First-principles data

compound  space group  case  method  remark  result
P42/nmc tetragonal HfO2 containing 6.25% silicon on the metal sites  -  polar-phase (111) in-plane lattice, ε∥ = -1%, this phase in its lowest-energy epitaxial orientation, single quasirandom Hf30Si2O64 supercell  LDA  the same calculation in r2SCAN+rVV10 missed its lab check; the tetragonal cell is distorted, and is tetragonal only on average  relative energy (polar Pca2_1 film = 0) -28.9 meV per formula unit
Al7InN8  Cm  interstitial Si atom (Si_i), atomically ordered alloy  G0W0 from r²SCAN + r²SCAN relaxation energies  a lower state may be missing; not converged with the cell's size; the host's gap may be too narrow; not checked against measurements  E(0/-) - E_VBM 3.82 eV
HgPd5Se  P4/mmm  r2SCAN-relaxed structure  PBEsol + Boltzmann transport with a constant mean free path  the same calculation in r2SCAN missed its lab check  single-band carrier concentration at 295 K from the absolute value of the mean RH 2.71 ×10²² cm⁻³; Hall mobility at 295 K divided by the mean free path in nm 0.844 cm² V⁻¹ s⁻¹
SiMe3(NEt2) adsorbed on Ru(0001), with a quarter layer of O in hcp hollows (2×2)  -  coverage 0.99 per nm², intact  r²SCAN+rVV10  not checked against measurements  adsorption energy E_ads (negative = exothermic) -1.37 eV
amorphous InGaZnO4  -  -  r2SCAN  a learned potential made the glass  average coordination number of O 3.52
isolated slab with 6 metal-atom layers built from bulk ferroelectric Pca21 Hf0.5Zr0.5O2 in the (100) orientation  -  polar axis c, Hf and Zr in alternate planes, 1×2 cell, bare, doped with 1 Sr for Hf and 1 O vacancy per 51 Å² cell, dopants in the middle layers  r²SCAN on r²SCAN+rVV10 geometries  not checked against measurements; its sign can depend on which middle layer the dopants took  dopant-induced change in the vacuum energy difference across the slab (surface with higher E_vac before doping minus the opposite surface) -0.61 eV
amorphous phase of In-Ga-Zn-O with 1:3:2 cation stoichiometry  -  O atom (bonded to 3 Ga and 1 Zn; 3.44 Å from the defect) at an O vacancy holding two H (charge +2; as one H on metal and a hydroxyl; the missing O was bonded to 2 Ga and 1 Zn; nearest metals Ga at 1.7 Å, Zn at 1.9 Å, Ga at 2.5 Å, Ga at 3.1 Å and In at 3.5 Å)  r2SCAN  such values missed their lab check; a learned potential made the glass  C_Q(¹⁷O) -1.42 MHz; η (EFG) 0.39
planar-constrained hexagonal h-GaN with 33.3% of the cations replaced by In  -  epitaxially strained to the (0001) plane of the wurtzite phase at +3% biaxial strain, single Ga32In16N48 SQS  HSE06 on r²SCAN+rVV10 geometries  this method missed its lab check  calculated energy gap (counting any defect levels) 2.05 eV
isolated Ni atom on suspended single-layer h-BN containing a hexavacancy whose 6 edge atoms are each passivated by one H  -  transition-state structure for through-plane migration across the sheet  r²SCAN+rVV10  -  magnitude of z relative to the sheet midplane 0.25 Å; electrons lost by Ni according to Bader charge analysis 0.12 e; local magnetic moment on the Ni atom from Hirshfeld partitioning 0.00 Bohr magnetons; M_tot 0 Bohr magnetons; nearest-neighbor Ni–H distance 1.47 Å; nearest-neighbor Ni–B distance 1.95 Å
clean (111) surface of copper  -  reaction RuO4 → RuO3* + O* at a full inhibitor layer of acetylacetone (enol) (bound by Hacac → C5H7O2* + ½ H2; 2.7 per nm²), cell footprint 1.48 nm², gas pressure set to 10 Pa  transition-state theory on rev-vdW-DF2//r²SCAN+rVV10  not checked against measurements; the inhibitors move aside, over an unknown barrier; with estimated vibrations  Arrhenius activation energy at 250 °C, relative to the adsorbed state 0.73 eV; lg(k/s⁻¹) for the reaction starting from the adsorbed state, 250 °C 6.1; log10 of the rate constant of the reverse reaction in s⁻¹ at 250 °C 11.4; base-10 logarithm of the per-site forward rate in s⁻¹ at 250 °C, assuming no reverse reaction 4.2
gallium mononitride  -  Ga-site Mn (MnGa), charge +2, spin 1, about C3v symmetry, nucleus: Ga with 4 N at 1.94 to 1.96 Å, 5.53 Å from the atom with the most spin, mean of 3 alike  HSE06  the isotropic part lacks core polarization  isotropic hf interaction constant a of ⁶⁹Ga 2.02 MHz; ⁶⁹Ga anisotropic hyperfine parameter b (A∥ = a + 2b) 0.12 MHz
titanium  P6_3/mmc  interstitial B diffusion, along the fastest axis, parallel to the (001) plane, B2H6 and H2 partial pressures of 1 bar each, dilute-solution approximation, compound formation neglected  RPBE + harmonic transition-state theory on rescaled r²SCAN geometries and vibrations  the same calculation in r2SCAN missed its lab check on diffusivities; beyond the dilute limit, so only a formal value  log₁₀[Φ/(atoms m⁻¹ s⁻¹)] at 100 °C 16.9; log₁₀[Φ/(atoms m⁻¹ s⁻¹)] at 400 °C 22.0; log₁₀[Φ/(atoms m⁻¹ s⁻¹)] at 800 °C 24.4
elementary step H2O* + Cl* ⟶ HCl* + OH* on Cl-precovered Rh(111) at 6.0 Cl per nm²  -  A = 1.01 nm²  RPBE//rev-vdW-DF2  the barrier may be too high, as the path starts above the reactants' lowest state; the top lies below the separated reactants or products  activation energy relative to the separately adsorbed reactants 1.21 eV; activation barrier for the back reaction starting from separately adsorbed products -0.05 eV
isolated system of one neutral krypton atom and one neutral technetium atom  -  most stable electronic state found  scalar-relativistic r²SCAN  -  energy gap between the two lowest electronic configurations found at 1.1 Å 0.67 eV; energy gap between the two lowest electronic configurations found at 1.2 Å 0.19 eV; energy gap between the two lowest electronic configurations found at 1.3 Å 0.18 eV; energy gap between the two lowest electronic configurations found at 1.4 Å 0.57 eV; energy gap between the two lowest electronic configurations found at 1.5 Å 0.62 eV; energy gap between the two lowest electronic configurations found at 1.6 Å 0.58 eV
N_O in amorphous In-Zn oxide (In:Zn = 1:2)  -  O site, first-shell Zn at 1.88, 1.92, 1.94 and 2.12 Å in the undefected cell  HSE06 (relaxed in HSE06)  a learned potential made the glass; not checked against measurements, and a related check on crystals missed; one site in one model  effective U of the defect 0.27 eV
gaseous YCl3(NHMe2)  -  name: trichloro(dimethylamine)yttrium  ωB97X-D3(BJ)  -  distance from the yttrium centre to a ligand chlorine atom 2.466 Å; distance between Y and N 2.388 Å; Cl-Y-Cl bond angle (min.) 118 degrees; largest chlorine–yttrium–chlorine bond angle 119 degrees; minimum Cl-Y-N angle 95 degrees; max. bond angle Cl-Y-N 96 degrees
dissociative ionization of gaseous RhOBr into RhO + Br⁺ + 2 e⁻ by electron impact  -  -  CCSD(T)//ωB97X-D3(BJ)  not checked against measurements; some of this molecule's thresholds have a large triples correction  thermochemical onset at 0 K 14.50 eV
short-circuited CoSi2(111)/Al0.67Sc0.33N(0001)/CoSi2(111) capacitor with a wurtzite film and Si-terminated electrodes  -  8 cation planes thick, ordered alloy with zigzag chains of the rarer cation, fluorite-type CoSi2 strained to fit the film, abrupt single-domain model  PBEsol on r²SCAN+rVV10 geometries  not checked against measurements; an electrode reconstructed  internal electric field along the film normal (positive along the polarization) 0.8 MV/cm
interstitial Li in amorphous Al2O3  -  charge state q = +1, arithmetic mean over cells  r2SCAN  not checked against measurements; a learned potential made the glass  diffusion barrier for 10 Å of travel starting at the global-minimum site 1.97 eV
gas-phase oxidative addition Pt(acac)2 + NH3 → PtH(acac)2(NH2)  -  acac: acetylacetonate  PBE0-D3(BJ)//ωB97X-D3(BJ)  the same calculation in ωB97M-V missed its lab check on transition metals' reaction enthalpies; a species has a lower, rearranged form  enthalpy change of the reaction at 298 K 90.3 kJ mol⁻¹
180° domain wall on the (21-30) plane in wurtzite AlN  -  kinked IDB*, kink spacing 2½ cells, migrating by kink motion, -3% biaxial strain perpendicular to the polar axis  r²SCAN+rVV10  not checked against measurements  domain wall formation energy (DWE) 335.9 mJ/m²; domain-wall migration barrier per unit area 274.8 mJ/m²; depinning field for rigid motion of the whole domain wall at 0 K 34 MV/cm; ΔP across the domain wall 299.5 μC/cm²
isolated system of one neutral technetium atom and one neutral tin atom  -  energies in the center-of-mass system, collision at zero impact parameter, lowest state found  scalar-relativistic r²SCAN  not checked against measurements; r2SCAN's free Tc atom has a configuration that isn't the lowest in CCSD(T)  classical turning point at 1 eV 1.966 Å; classical turning point at 3 eV 1.889 Å; classical turning point at 10 eV 1.721 Å; classical turning point at 30 eV 1.497 Å; classical turning point at 100 eV 1.209 Å
interstitial H near the interface of amorphous Al2O3 on amorphous InGaZn4O7  -  1.1 Å into the amorphous Al2O3 from interface 1, bonded to 1 O at charge +1, bonded to 1 Ga + 1 Zn at charge -1  TASK  one site in one model; shallow levels aren't counted  Fermi-level-independent charge state in the band gap of amorphous InGaZn4O7 1 e
Si2N2O  Cmc21  vacancy of O next to a vacancy of O, charge +2, atom: Si with 3 N at 1.65 Å, 2.2 Å from the defect  r²SCAN ΔSCF  such values missed their lab check; the frozen core may make Si's shifts 10 to 20% too large  Si 2p core-level binding energy shift from the defect-free crystal 1.62 eV; initial-state Si 2p binding-energy shift with respect to the pristine crystal 1.85 eV; final-state relaxation contribution to the Si 2p BE shift from the perfect-lattice value -0.23 eV
(1 1 12)[1-10] symmetrical tilt grain boundary in C11b WSi2  -  -  PBEsol  not checked against measurements  grain-boundary energy, γGB 2.612 J/m²
rutile TiO2 with 2 Al for Ti and 1 O vacancy in 8 formula units  -  lowest arrangement found, stress-free  r²SCAN+rVV10  not checked against measurements; a lower form of the rutile cell exists  energy relative to 0.75 rutile TiO2 + 0.125 corundum Al2O3 237.2 meV per formula unit
O vacancy occupied by a single H atom in amorphous In-Ga-Zn-O (In:Ga:Zn = 2:3:1)  -  averaged over sites  HSE06  a learned potential made the glass; not checked against measurements; in r2SCAN it would probably ionise first at some sites  min. single-hop energy barrier for hydroxyl formation from H bound to metal, charge state +1 1.30 eV; Ea,min of a single metal-to-metal H hop, q = +1 1.27 eV
protolytic ligand substitution of Zn(C2H5)2(g) with CH3CH(CH3)OH(g) that produces Zn(CH3CH(CH3)O)(C2H5)(g) and releases C2H6(g)  -  -  r²SCAN-D4//ωB97X-D3(BJ)  the same calculation in ωB97M-V missed its lab check on activation energies  activation enthalpy ΔH‡ at 298 K for the singlet pathway from isolated reactants 40.3 kJ mol⁻¹
formation of [Ru(NH3)(H2O)5]²⁺ from [Ru(H2O)6]²⁺ and NH3 in aqueous solution with release of H2O  -  -  DLPNO-CCSD(T)/CBS//B3LYP-D4 plus ωB97M-V/SMD solvation with no outer waters  the same calculation in ωB97M-V/SMD missed its lab check; the method's mean absolute error on like measurements is 9.5 log units  common logarithm of the equilibrium binding constant at 25 °C 10.3
an adlayer of Me-amd on Co/Si-terminated CoSi(100)  -  1.17 nm² cell, Me-amd: N,N'-dimethylacetamidinate  rev-vdW-DF2  a forced packing, past saturation  Φ at 4.3 adsorbates per nm² 2.31 eV; average Bader charge per adsorbate at a coverage of 4.3 nm⁻² -0.74 e
H/Ge(110) at a coverage of one H on every top-layer Ge atom  -  etch step (*Ge)(*GeH)2GeF + HF(g) + H2O(g) → (*Ge)(*GeH)GeF2 + *GeH2 + H2O(g) (HF breaking the Ge-Ge chain bond, with H2O as the proton's relay), in-plane cell area of 1.36 nm²  HSE06-D3(BJ)//r²SCAN+rVV10  not checked against measurements  total adsorption energy of the two co-adsorbed reactants (negative for exothermic adsorption) -0.89 eV; E_rxn (non-interacting products minus non-interacting reactants) 0.59 eV; reaction energy from separated reactants to adsorbed products 0.30 eV; desorption energy E_des of the volatile product 0.29 eV
fourth transition state in the aqueous cleavage of the Si-N bond of SiF3-N(SiH3)2 (a cluster model of silicon nitride) by HF2⁻ with NH4⁺  -  3 further explicit waters, etchant at 1 mol/L, its parts already together, associative path; at this point: Si-N breaks  ωB97M-V/SMD//B3LYP-D4  -  Wiberg index of the scissile Si–N bond to the leaving group 0.04; IAO atomic charge at the Si centre 2.08 e; IAO charge q(N) of the leaving atom -1.18 e